Relaxed structures from a DFT study of these cases:
- an N vacancy with added 2 F near the interface of Al2O3 on Al0.25Ga0.75N(0001)
- an N vacancy near the interface of Al2O3 on Al0.25Ga0.75N(0001)

They can include metastable forms and reference structures, such as a clean host or a free molecule. Learned potentials proposed many of the starting structures, and made any amorphous part.

A periodic cell (Al71F2Ga56H4N74O79, charge +2, net moment 1 μB), relaxed in HSE06:
286
Lattice="11.4785 0 0 -0.4415 11.47 0 -0.3357 -0.4538 23.5157" pbc="T T T"
N 3.487 0.887 0.029
N 5.573 3.178 0.058
N 2.526 3.998 0.13
N 10.944 4.795 0.127
N 7.836 5.496 0.08
N 0.798 10.091 0.076
N 0.353 1.683 0.216
N 8.719 2.4 0.163
N 4.707 6.29 0.214
N 6.916 8.595 0.196
N 6.53 0.165 0.334
N 1.729 7.08 0.289
N 10.034 7.845 0.339
N 3.941 9.329 0.265
N 9.11 10.923 0.338
Al 5.169 1.459 0.732
Ga 2.179 2.179 0.727
Ga 7.344 3.719 0.686
Ga 10.47 3.007 0.752
Ga 4.316 4.465 0.766
Ga 1.216 5.254 0.805
Ga 9.565 6 0.81
Ga 6.534 6.765 0.781
Al 3.481 7.571 0.847
Ga 2.561 10.624 0.761
Ga 10.951 11.339 0.807
Al 8.279 0.72 0.884
Ga 0.35 8.35 0.852
Ga 8.661 9.095 0.9
Al 5.66 9.835 0.863
N 5.162 1.391 2.692
N 2.145 2.167 2.718
N 10.506 2.968 2.714
N 7.393 3.724 2.695
N 4.307 4.488 2.733
N 6.515 6.794 2.744
N 3.39 7.553 2.74
N 2.543 10.665 2.735
N 8.237 0.681 2.77
N 1.232 5.298 2.766
N 9.605 6.01 2.772
N 0.386 8.302 2.8
N 8.718 9.088 2.823
N 5.653 9.886 2.755
N 10.939 11.368 2.758
Al 6.5 0.176 3.327
Al 3.433 0.926 3.331
Ga 0.35 1.694 3.341
Ga 8.727 2.475 3.348
Ga 5.634 3.199 3.304
Ga 2.543 3.979 3.334
Ga 4.746 6.279 3.345
Ga 3.861 9.355 3.328
Ga 10.943 4.744 3.374
Ga 7.826 5.5 3.351
Al 1.674 7.039 3.37
Ga 10.061 7.802 3.373
Ga 6.948 8.571 3.394
Ga 0.795 10.109 3.384
Ga 9.156 10.886 3.386
N 6.524 0.166 5.242
N 3.396 0.889 5.287
N 0.296 1.714 5.318
N 8.775 2.471 5.324
N 5.645 3.219 5.276
N 2.542 3.979 5.305
N 10.925 4.698 5.347
N 7.809 5.538 5.316
N 4.789 6.301 5.316
N 1.658 7.028 5.279
N 10.029 7.831 5.334
N 3.833 9.368 5.291
N 0.809 10.117 5.343
N 6.985 8.552 5.354
N 9.168 10.833 5.355
Ga 5.199 1.438 5.837
Ga 8.289 0.677 5.91
Ga 2.066 2.209 5.888
Al 10.494 2.956 5.943
Ga 7.413 3.735 5.909
Ga 4.32 4.499 5.89
Ga 1.214 5.251 5.943
Ga 9.603 6.02 5.906
Al 6.526 6.797 5.895
Ga 3.425 7.563 5.902
Ga 0.337 8.315 5.923
Al 8.729 9.075 5.916
Ga 5.626 9.846 5.88
Al 2.537 10.591 5.874
Ga 11.381 -0.089 5.951
N 5.169 1.451 7.828
N 6.527 6.798 7.79
N 8.749 9.09 7.827
N 5.57 9.851 7.834
N 2.554 10.583 7.815
N -0.064 -0.057 7.935
N 8.277 0.702 7.899
N 2.048 2.219 7.934
N 10.497 2.896 7.871
N 7.435 3.699 7.878
N 4.276 4.471 7.851
N 1.253 5.211 7.937
N 9.624 6.006 7.855
N 3.43 7.604 7.867
N 0.346 8.309 7.884
Ga 3.396 0.919 8.148
Ga 6.476 0.156 8.424
Al 8.744 2.458 8.447
Ga 7.847 5.532 8.444
Ga 4.761 6.284 8.407
Ga 6.955 8.603 8.417
Al 3.855 9.351 8.448
Al 0.315 1.681 8.547
Ga 5.639 3.228 8.459
Al 2.576 3.966 8.475
Ga 10.905 4.716 8.5
Ga 1.676 7.044 8.492
Ga 10.056 7.782 8.494
Ga 0.786 10.078 8.531
Ga 9.187 10.868 8.468
N 4.774 6.25 10.334
N 6.435 0.138 10.362
N 8.756 2.47 10.365
N 5.648 3.254 10.41
N 2.659 3.956 10.402
N 7.835 5.581 10.391
N 10.061 7.762 10.445
N 6.929 8.692 10.355
N 3.833 9.402 10.352
N 0.295 1.677 10.521
N 10.871 4.692 10.477
N 1.692 7.03 10.472
N 0.826 10.037 10.504
N 9.199 10.871 10.472
F 3.204 0.747 10.566
Ga 8.268 0.669 10.872
Ga 7.441 3.811 10.939
Ga 1.216 5.227 10.893
Al 4.395 4.54 11.014
Ga 6.505 6.868 10.958
Ga 3.5 7.561 10.964
Ga 8.73 9.072 11.01
Al 5.578 9.869 10.974
Al 10.427 2.947 11.082
Ga -0.067 -0.192 11.229
Ga 1.916 2.402 11.187
Ga 9.549 6.024 11.189
Ga 0.322 8.236 11.154
Al 2.509 10.448 11.165
Ga 5.63 1.576 11.31
F 7.284 1.129 12.472
H 9.685 0.603 12.577
O 1.152 5.002 12.716
O 6.621 7.366 12.712
O 5.329 9.922 12.71
O 4.702 2.08 12.831
O 7.312 3.623 12.776
O 4.683 4.783 12.77
O 3.886 7.516 12.761
O 9.083 8.967 12.823
O 10.35 3.028 12.886
O 2.607 10.793 12.891
O 1.853 2.451 13.038
O 9.029 6.127 13.014
O 0.247 7.875 13.046
O -0.211 10.719 13.006
Al 8.175 7.652 13.568
Al 5.682 3.469 13.673
Al 0.414 3.654 13.737
Al 5.352 8.309 13.701
Al 8.642 2.905 13.813
Al 3.987 6.09 13.8
Al 0.847 6.385 13.802
Al 4.169 10.733 13.848
Al 3.316 2.178 14.028
Al 10.587 9.177 13.987
Al 1.139 11.158 14.239
O 8.723 1.26 14.554
O -0.353 5.327 14.583
O 2.419 6.183 14.65
O 6.99 8.571 14.748
O 5.536 0.425 14.799
Al 9.341 5.715 14.824
O 4.203 3.508 14.879
O 5.128 6.797 14.897
O 4.269 9.311 14.871
O 3.102 0.674 14.978
O 6.795 2.904 15.026
O 9.628 7.611 14.989
O 0.451 0.801 15.093
O 9.065 3.965 15.104
O 0.751 9.634 15.131
O 9.494 10.204 15.118
Al 10.177 0.461 15.27
Al 7.071 1.055 15.398
O 0.852 3.36 15.427
O 7.53 5.854 15.527
Al 8.03 9.546 15.847
Al 6.528 7.247 16.015
Al 7.524 4.147 16.216
Al 4.539 0.76 16.367
Al -0.118 4.752 16.362
Al 2.366 6.362 16.429
O 7.285 11.02 16.388
Al 0.546 1.943 16.587
Al 4.352 3.857 16.63
Al 4.044 9.036 16.569
O 2.53 8.11 16.726
O 10.296 1.322 16.773
O 9.756 5.702 16.818
O 0.734 6.185 16.822
Al 0.993 9.1 16.791
Al 9.661 7.478 16.939
O 6.181 1.353 16.997
O 7.998 8.17 16.971
O 3.817 2.254 17.143
O 5.943 4.403 17.232
O 5.321 7.944 17.221
O 3.262 5.114 17.29
O 10.804 8.794 17.315
O 3.967 10.671 17.296
O -0.197 3.427 17.577
O 8.499 3.723 17.696
Al 7.171 0.3 17.92
O 1.509 1.333 18.015
Al 9.61 2.399 17.976
O 1.566 9.806 18.368
O 8.491 1.11 18.65
Al 9.082 5.259 18.589
Al 3.256 2.232 18.827
O 9.727 7.11 18.866
Al 5.069 7.589 18.951
Al 10.284 9.231 18.992
Al 1.524 -0.084 19.114
Al 5.889 4.551 19.07
O 5.905 10.722 19.08
O 2.104 3.597 19.229
O 8.681 10.026 19.223
Al 4.088 10.574 19.226
O -0.634 10.938 19.194
Al 2.923 5.225 19.264
O 4.646 5.923 19.298
O 1.677 6.568 19.349
O 3.742 8.738 19.258
Al 0.276 3.369 19.361
O 3.396 0.523 19.477
O 10.551 2.07 19.495
O 4.78 3.198 19.527
O 10.643 4.851 19.517
Al 1.944 8.371 19.536
Al 9.841 0.4 19.579
O 7.522 5.133 19.588
Al -0.186 6.582 19.716
Al 7.103 9.622 19.738
O 6.488 8.03 19.815
O 0.115 8.434 19.965
O 1.584 -0.349 21.029
O 6.705 2.006 21.231
O 0.541 3.532 21.234
O 3.038 5.045 21.183
O 3.982 10.529 21.198
O 9.28 0.531 21.301
O 3.402 2.203 21.434
Al 5.216 2.855 21.42
O 5.782 4.678 21.425
O 2.045 8.585 21.352
O 8.924 3.771 21.487
Al 7.58 5.048 21.525
O 10.807 6.294 21.474
O 7.225 9.682 21.508
Al 3.18 0.374 21.555
O 8.007 6.846 21.617
O 4.816 7.558 21.605
O 10.016 9.199 21.634
Al 0.471 9.518 21.637
Al 10.582 4.469 21.722
Al 8.321 2.042 21.78
Al 2.235 3.556 21.758
Al 6.616 7.997 21.759
Al 4.462 5.814 21.861
Al 3.665 8.922 21.911
Al 9.616 7.463 22.026
Al 8.739 10.397 22.032
H 0.012 1.209 22.712
H 6.223 -0.308 22.825
H 1.362 6.65 22.786

A periodic cell (Al71F2Ga56H4N74O79, charge +1), relaxed in HSE06:
286
Lattice="11.4785 0 0 -0.4415 11.47 0 -0.3357 -0.4538 23.5157" pbc="T T T"
N 3.485 0.883 0.026
N 5.571 3.174 0.045
N 2.525 3.996 0.128
N 10.941 4.793 0.122
N 7.833 5.493 0.07
N 0.796 10.089 0.071
N 0.352 1.681 0.209
N 8.716 2.397 0.158
N 4.706 6.286 0.209
N 6.916 8.59 0.194
N 6.531 0.161 0.326
N 1.73 7.08 0.285
N 10.033 7.844 0.334
N 3.943 9.327 0.261
N 9.109 10.918 0.338
Al 5.17 1.455 0.731
Ga 2.177 2.177 0.729
Ga 7.342 3.716 0.687
Ga 10.468 3.005 0.752
Ga 4.318 4.461 0.766
Ga 1.214 5.254 0.803
Ga 9.562 5.999 0.81
Ga 6.532 6.761 0.783
Al 3.481 7.569 0.849
Ga 2.562 10.62 0.764
Ga 10.951 11.337 0.809
Al 8.279 0.718 0.884
Ga 0.349 8.348 0.854
Ga 8.66 9.091 0.906
Al 5.661 9.832 0.864
N 5.167 1.39 2.68
N 2.148 2.168 2.709
N 10.506 2.97 2.706
N 7.394 3.725 2.686
N 4.312 4.489 2.724
N 6.519 6.794 2.739
N 3.394 7.555 2.737
N 5.658 9.885 2.749
N 2.548 10.665 2.729
N 8.24 0.681 2.763
N 1.231 5.303 2.757
N 9.605 6.012 2.766
N 0.387 8.305 2.796
N 8.721 9.087 2.822
N 10.943 11.367 2.751
Al 6.504 0.175 3.329
Al 3.439 0.928 3.333
Ga 0.351 1.695 3.339
Ga 5.637 3.195 3.307
Ga 2.545 3.983 3.328
Ga 4.751 6.279 3.348
Ga 3.868 9.358 3.338
Ga 8.727 2.475 3.351
Ga 10.943 4.746 3.376
Ga 7.827 5.499 3.357
Al 1.676 7.044 3.371
Ga 10.064 7.803 3.382
Ga 6.951 8.572 3.403
Ga 0.802 10.111 3.39
Ga 9.16 10.886 3.391
N 6.534 0.166 5.23
N 3.404 0.896 5.27
N 0.296 1.719 5.3
N 8.777 2.474 5.314
N 5.65 3.216 5.267
N 2.545 3.992 5.283
N 10.925 4.705 5.34
N 7.813 5.537 5.314
N 4.799 6.304 5.309
N 1.663 7.038 5.273
N 10.038 7.834 5.337
N 3.847 9.374 5.293
N 0.824 10.123 5.339
N 9.178 10.833 5.347
N 6.993 8.554 5.355
Ga 8.295 0.675 5.918
Ga 5.209 1.431 5.852
Ga 2.069 2.22 5.878
Al 10.494 2.959 5.937
Ga 7.413 3.732 5.92
Ga 4.325 4.498 5.883
Ga 1.218 5.26 5.938
Ga 9.603 6.024 5.919
Al 6.535 6.799 5.906
Ga 3.434 7.567 5.902
Ga 0.346 8.327 5.935
Al 8.738 9.08 5.928
Ga 5.641 9.858 5.903
Al 2.553 10.604 5.888
Ga -0.087 -0.085 5.955
N 5.19 1.437 7.817
N 4.28 4.472 7.83
N 6.542 6.797 7.796
N 8.763 9.096 7.828
N 5.601 9.865 7.85
N 2.586 10.597 7.815
N -0.039 -0.051 7.922
N 8.298 0.699 7.88
N 2.038 2.257 7.868
N 10.495 2.907 7.855
N 7.432 3.691 7.879
N 1.25 5.234 7.921
N 9.62 6.013 7.864
N 3.444 7.603 7.854
N 0.359 8.33 7.891
Ga 3.395 0.955 8.179
Ga 4.773 6.276 8.403
Ga 6.973 8.605 8.439
Ga 6.519 0.173 8.491
Al 0.324 1.695 8.515
Al 8.747 2.444 8.457
Ga 5.629 3.212 8.467
Al 2.575 3.989 8.456
Ga 10.907 4.721 8.495
Ga 7.845 5.514 8.471
Ga 1.687 7.062 8.492
Ga 10.066 7.793 8.503
Al 3.886 9.349 8.452
Ga 0.829 10.103 8.547
Ga 9.208 10.879 8.494
F 3.228 1.236 10.142
N 8.774 2.46 10.344
N 4.803 6.212 10.323
N 3.91 9.31 10.331
N 6.506 0.165 10.437
N 5.583 3.171 10.407
N 2.648 4.028 10.382
N 7.816 5.512 10.421
N 6.961 8.672 10.373
N 9.257 10.871 10.448
N 0.297 1.692 10.487
N 10.877 4.7 10.471
N 1.704 7.052 10.471
N 10.077 7.758 10.454
N 0.92 10.072 10.518
Ga 7.391 3.692 10.928
Ga 1.214 5.257 10.883
Ga 3.538 7.512 10.949
Ga 8.317 0.666 11.046
Al 10.432 2.949 11.045
Al 4.411 4.516 11.019
Ga 6.517 6.847 10.97
Ga 8.757 9.098 11.004
Al 5.617 9.881 11.009
Ga 1.92 2.44 11.104
Ga -0.027 -0.19 11.192
Ga 5.239 1.389 11.233
Ga 9.535 6.01 11.179
Ga 0.343 8.26 11.157
Al 2.639 10.281 11.287
O 4.066 0.063 12.045
H 8.305 0.712 12.588
O 1.147 5.03 12.709
O 6.596 7.314 12.738
O 7.359 3.419 12.776
O 4.757 4.824 12.777
O 3.902 7.495 12.755
O 9.059 8.948 12.829
O 5.448 9.88 12.757
O 4.812 2.212 12.866
O 10.408 3.003 12.87
F 2.287 9.77 12.937
O 1.874 2.502 12.974
O 9.014 6.112 13.02
O 0.19 7.862 13.044
O -0.254 10.743 13.007
Al 8.141 7.635 13.557
Al 5.717 3.494 13.684
Al 0.478 3.643 13.704
Al 5.336 8.329 13.701
Al 4.17 10.848 13.729
Al 8.772 2.885 13.761
Al 3.994 6.088 13.799
Al 0.836 6.397 13.794
Al 3.359 2.129 13.906
Al 10.53 9.134 13.984
Al 0.981 11.094 14.291
O 3.046 0.436 14.486
O 8.691 1.306 14.621
O -0.355 5.341 14.592
O 2.412 6.184 14.641
Al 9.338 5.716 14.811
O 6.978 8.554 14.763
O 4.261 9.402 14.828
O 5.505 0.497 14.872
O 4.115 3.503 14.862
O 5.084 6.823 14.938
O 9.607 7.609 15.002
O 6.699 2.953 15.119
O 9.039 3.969 15.079
O 9.458 10.205 15.12
O 0.413 0.783 15.164
O 0.649 9.579 15.165
Al 10.126 0.454 15.318
Al 7.071 1.135 15.448
O 0.819 3.347 15.421
O 7.519 5.863 15.542
Al 8.001 9.541 15.846
Al 6.507 7.251 16.02
Al 7.51 4.163 16.218
Al -0.119 4.76 16.352
Al 2.377 6.352 16.413
O 7.286 11.028 16.405
Al 4.705 0.746 16.495
Al 4.042 9.05 16.503
Al 0.513 1.954 16.607
Al 4.343 3.837 16.59
O 2.539 8.108 16.707
O 10.267 1.323 16.817
O 9.753 5.703 16.828
O 0.745 6.188 16.832
Al 0.969 9.041 16.803
Al 9.631 7.477 16.939
O 7.979 8.179 16.992
O 6.262 1.376 17.102
O 3.826 2.192 17.102
O 5.916 4.414 17.24
O 5.308 7.977 17.223
O 3.25 5.087 17.284
O 10.783 8.772 17.341
O 3.987 10.66 17.317
O -0.201 3.436 17.584
O 8.492 3.729 17.699
Al 7.241 0.267 17.968
O 1.515 1.326 18.009
Al 9.603 2.415 18.01
O 1.56 9.782 18.362
Al 9.071 5.266 18.593
O 8.508 1.126 18.713
Al 3.239 2.213 18.801
O 9.707 7.104 18.887
Al 5.056 7.592 18.94
Al 10.274 9.221 19.008
Al 1.532 -0.102 19.106
Al 5.871 4.548 19.064
O 5.918 10.703 19.097
O 2.101 3.586 19.212
Al 2.921 5.214 19.25
O 8.677 10.033 19.217
O -0.627 10.928 19.202
O 4.633 5.927 19.291
O 3.736 8.732 19.291
Al 4.1 10.557 19.251
Al 0.281 3.383 19.367
O 1.672 6.558 19.354
O 3.4 0.509 19.465
O 10.578 2.074 19.511
O 4.761 3.187 19.508
O 10.634 4.848 19.521
Al 1.942 8.36 19.545
Al 9.869 0.407 19.604
O 7.509 5.127 19.587
Al -0.194 6.578 19.718
Al 7.112 9.59 19.739
O 6.481 8.008 19.814
O 0.113 8.425 19.971
O 1.59 -0.358 21.024
O 6.701 1.999 21.222
O 0.547 3.546 21.233
O 3.038 5.034 21.174
O 3.983 10.528 21.205
O 9.292 0.527 21.316
O 3.396 2.194 21.43
Al 5.21 2.846 21.416
O 5.772 4.668 21.413
O 2.042 8.578 21.36
O 8.921 3.764 21.48
Al 7.573 5.04 21.521
O 10.805 6.29 21.476
O 7.231 9.665 21.506
Al 3.177 0.369 21.565
O 8.005 6.837 21.614
O 4.814 7.55 21.609
O 10.011 9.195 21.623
Al 0.471 9.512 21.642
Al 10.578 4.467 21.724
Al 8.316 2.037 21.779
Al 2.237 3.553 21.763
Al 6.613 7.984 21.766
Al 4.457 5.807 21.859
Al 3.665 8.915 21.91
Al 9.612 7.459 22.025
Al 8.737 10.391 22.038
H 0.009 1.206 22.706
H 6.223 -0.312 22.818
H 1.363 6.652 22.782

A periodic cell (Al71F2Ga56H4N74O79, charge +1), relaxed in HSE06:
286
Lattice="11.4785 0 0 -0.4415 11.47 0 -0.3357 -0.4538 23.5157" pbc="T T T"
N 3.491 0.889 0.021
N 5.575 3.184 0.049
N 2.528 4.003 0.125
N 10.947 4.801 0.117
N 7.839 5.502 0.073
N 0.802 10.094 0.068
N 0.357 1.688 0.204
N 8.723 2.404 0.154
N 4.709 6.298 0.206
N 6.919 8.597 0.189
N 6.535 0.17 0.322
N 1.734 7.088 0.283
N 10.037 7.851 0.333
N 3.946 9.334 0.258
N 9.114 10.925 0.331
Al 5.173 1.464 0.726
Ga 2.183 2.184 0.723
Ga 10.475 3.014 0.745
Ga 7.349 3.725 0.68
Ga 4.319 4.473 0.761
Ga 1.218 5.262 0.799
Ga 9.569 6.006 0.806
Ga 6.535 6.77 0.78
Al 3.485 7.578 0.847
Ga 2.565 10.629 0.759
Ga 10.955 11.345 0.801
Al 8.285 0.725 0.876
Ga 0.353 8.356 0.852
Ga 8.664 9.099 0.9
Al 5.665 9.841 0.857
N 5.174 1.405 2.678
N 2.154 2.18 2.705
N 10.516 2.982 2.702
N 7.404 3.741 2.681
N 4.314 4.508 2.721
N 6.52 6.811 2.739
N 3.397 7.571 2.736
N 5.661 9.897 2.742
N 2.552 10.679 2.726
N 10.949 11.38 2.746
N 8.248 0.694 2.754
N 1.238 5.317 2.756
N 9.612 6.025 2.763
N 0.393 8.317 2.795
N 8.723 9.101 2.819
Al 6.513 0.186 3.316
Al 3.444 0.942 3.328
Ga 0.36 1.707 3.336
Ga 8.736 2.487 3.34
Ga 5.643 3.218 3.291
Ga 2.55 3.995 3.326
Ga 7.832 5.518 3.348
Ga 4.752 6.298 3.348
Ga 3.872 9.374 3.335
Ga 10.95 4.759 3.37
Al 1.682 7.057 3.372
Ga 10.068 7.818 3.375
Ga 6.952 8.59 3.402
Ga 0.806 10.125 3.385
Ga 9.166 10.899 3.385
N 6.548 0.178 5.216
N 5.659 3.255 5.249
N 3.417 0.914 5.267
N 0.309 1.733 5.3
N 8.787 2.491 5.305
N 2.549 4.003 5.285
N 10.934 4.723 5.336
N 7.817 5.568 5.305
N 4.796 6.333 5.314
N 1.671 7.053 5.278
N 10.038 7.855 5.331
N 3.849 9.398 5.292
N 0.826 10.139 5.336
N 9.184 10.852 5.344
N 6.99 8.581 5.36
Ga 5.235 1.461 5.81
Ga 8.303 0.694 5.91
Ga 2.081 2.23 5.886
Al 10.506 2.976 5.93
Ga 7.429 3.759 5.894
Ga 4.325 4.526 5.877
Ga 1.226 5.273 5.941
Ga 9.611 6.044 5.905
Al 6.535 6.824 5.903
Ga 3.435 7.6 5.915
Ga 0.348 8.341 5.927
Al 8.738 9.101 5.924
Ga 5.635 9.883 5.91
Al 2.553 10.624 5.885
Ga -0.082 -0.068 5.955
N 5.248 1.489 7.751
N 10.512 2.923 7.845
N 4.274 4.513 7.83
N 9.63 6.033 7.849
N 6.537 6.83 7.797
N 8.754 9.119 7.826
N 2.572 10.627 7.809
N -0.041 -0.034 7.923
N 8.306 0.722 7.879
N 2.065 2.249 7.894
N 7.46 3.732 7.851
N 1.264 5.242 7.929
N 3.44 7.658 7.88
N 0.354 8.336 7.88
N 5.579 9.904 7.874
Ga 3.462 0.973 8.143
Al 8.76 2.474 8.438
Ga 5.656 3.272 8.403
Ga 7.856 5.553 8.449
Ga 4.763 6.322 8.406
Ga 6.962 8.642 8.436
Ga 6.525 0.214 8.478
Al 0.333 1.709 8.531
Al 2.58 3.983 8.473
Ga 10.912 4.738 8.487
Ga 1.686 7.076 8.495
Ga 10.059 7.811 8.491
Al 3.853 9.414 8.495
Ga 0.812 10.108 8.54
Ga 9.209 10.899 8.494
F 3.852 1.182 10.01
N 8.768 2.498 10.324
N 5.652 3.345 10.346
N 4.768 6.298 10.331
N 2.65 3.976 10.405
N 7.825 5.58 10.401
N 10.036 7.764 10.44
N 6.923 8.728 10.374
N 3.812 9.476 10.416
N 9.23 10.891 10.447
N 6.497 0.221 10.466
N 0.262 1.715 10.487
N 10.875 4.72 10.459
N 1.7 7.055 10.471
N 0.808 10.002 10.504
Ga 7.443 3.783 10.909
Ga 1.221 5.25 10.881
Ga 8.335 0.705 11.048
Al 10.423 2.972 11.042
Al 4.394 4.582 10.989
Ga 6.508 6.891 10.95
Ga 3.503 7.602 10.985
Ga 8.738 9.119 11.007
Al 5.587 9.93 11.017
Ga 5.394 1.632 11.082
Ga 0.293 8.225 11.139
Ga -0.053 -0.182 11.207
Ga 1.874 2.42 11.216
Ga 9.542 6.027 11.175
Al 2.414 10.364 11.367
F 2.476 0.64 11.642
H 8.341 0.753 12.587
O 7.306 3.342 12.725
O 1.109 5.069 12.699
O 6.632 7.334 12.718
O 4.69 2.039 12.78
O 4.726 4.757 12.752
O 3.908 7.48 12.78
O 9.082 8.953 12.822
O 5.364 9.895 12.756
O 10.371 3.021 12.864
O 9.022 6.096 13.012
O 0.225 7.888 13.042
O -0.217 10.721 13.007
O 1.823 2.618 13.079
O 2.595 10.37 13.122
Al 5.676 3.386 13.639
Al 8.185 7.633 13.563
Al 0.426 3.693 13.734
Al 5.375 8.26 13.715
Al 8.726 2.839 13.759
Al 3.999 6.041 13.803
Al 0.836 6.414 13.806
Al 4.191 10.642 13.907
Al 3.285 2.183 13.982
Al 10.575 9.181 13.971
Al 1.15 11.073 14.253
O 8.698 1.258 14.618
O -0.351 5.332 14.597
O 2.417 6.169 14.649
O 5.537 0.406 14.802
O 4.174 3.498 14.847
Al 9.336 5.691 14.815
O 7.003 8.525 14.756
O 3.096 0.671 14.924
O 5.139 6.732 14.911
O 4.371 9.251 14.947
O 9.617 7.583 14.994
O 0.464 0.753 15.115
O 6.718 2.896 15.06
O 9.03 3.941 15.054
O 9.473 10.186 15.121
O 0.7 9.581 15.159
Al 10.179 0.436 15.275
Al 7.055 1.061 15.431
O 0.805 3.353 15.442
O 7.54 5.833 15.547
Al 8.013 9.526 15.852
Al 6.526 7.215 16.025
Al 7.507 4.122 16.193
Al 4.527 0.75 16.355
Al -0.117 4.738 16.372
Al 2.37 6.342 16.424
O 7.262 10.993 16.405
Al 0.543 1.922 16.58
Al 4.353 3.843 16.598
Al 4.053 9.006 16.619
O 2.529 8.09 16.741
O 10.301 1.296 16.783
O 9.76 5.675 16.824
O 0.741 6.168 16.842
Al 0.977 9.059 16.804
Al 9.648 7.456 16.932
O 6.161 1.331 17.023
O 7.992 8.156 16.987
O 3.805 2.244 17.125
O 5.932 4.393 17.23
O 5.325 7.901 17.248
O 3.263 5.093 17.287
O 10.791 8.764 17.332
O 3.95 10.663 17.3
O -0.209 3.411 17.592
O 8.491 3.701 17.679
Al 7.163 0.279 17.93
O 1.508 1.324 18.019
Al 9.609 2.384 17.971
O 1.559 9.789 18.372
O 8.484 1.096 18.65
Al 9.076 5.236 18.581
Al 3.247 2.221 18.811
O 9.718 7.084 18.873
Al 5.07 7.566 18.972
Al 10.275 9.213 18.999
Al 1.518 -0.097 19.113
Al 5.883 4.531 19.057
O 5.897 10.702 19.087
O 2.099 3.583 19.229
O 3.741 8.726 19.249
O 8.677 10.015 19.226
Al 4.08 10.568 19.226
O -0.638 10.922 19.197
Al 2.92 5.208 19.258
O 4.641 5.904 19.309
Al 0.27 3.35 19.364
O 1.675 6.553 19.355
O 3.392 0.518 19.477
O 10.543 2.054 19.5
O 4.774 3.183 19.525
O 10.635 4.831 19.531
Al 1.941 8.355 19.535
Al 9.836 0.386 19.576
O 7.516 5.113 19.582
Al -0.192 6.566 19.713
Al 7.101 9.606 19.737
O 6.493 8.013 19.823
O 0.111 8.418 19.967
O 1.582 -0.355 21.026
O 6.702 1.998 21.226
O 0.539 3.516 21.235
O 3.034 5.036 21.181
O 3.977 10.523 21.191
O 9.274 0.524 21.297
O 2.046 8.579 21.348
O 3.4 2.198 21.435
Al 5.214 2.85 21.419
O 5.78 4.671 21.426
O 8.92 3.766 21.483
Al 7.577 5.042 21.52
O 10.809 6.288 21.473
O 7.223 9.676 21.506
Al 3.178 0.371 21.552
O 8.01 6.839 21.612
O 4.813 7.555 21.595
O 10.014 9.195 21.625
Al 0.471 9.512 21.634
Al 10.58 4.464 21.711
Al 8.319 2.037 21.773
Al 2.234 3.55 21.756
Al 6.619 7.99 21.762
Al 4.46 5.809 21.854
Al 3.664 8.919 21.909
Al 9.618 7.458 22.022
Al 8.738 10.392 22.028
H 0.018 1.215 22.7
H 6.228 -0.303 22.814
H 1.368 6.66 22.78
